According to HSE06 hybrid DFT, Cs2Li4BiSb [Pmm2] (remark: doubtful: it includes the strain energy of another functional's geometry) has an E_mix (ref. CsLi₂Sb and CsLi₂Bi, both Pmmn) of 0.810 meV/atom.